Calculated properties

We ran r²SCAN+rVV10 on an α-In2Se3-type GaInSe3 monolayer ordered Se-Ga-Se-In-Se upward (homogeneous switching, fixed lattice constants, start: fourfold cation beneath, sixfold above, s = all-atom path length, polar state with fourfold cation beneath) (remark: not checked against measurements) and found that its voltage of the top-side vacuum with respect to the bottom-side vacuum at a path length s of 0.33 Å is -1.40 V, its voltage of the top-side vacuum with respect to the bottom-side vacuum at a path length s of 0.67 Å is -1.33 V, its voltage of the top-side vacuum with respect to the bottom-side vacuum at a path length s of 1 Å is -1.24 V, its voltage of the top-side vacuum with respect to the bottom-side vacuum at a path length s of 1.34 Å is -1.11 V, its voltage of the top-side vacuum with respect to the bottom-side vacuum at a path length s of 1.68 Å is -0.92 V and its voltage of the top-side vacuum with respect to the bottom-side vacuum at a path length s of 1.97 Å is -0.72 V.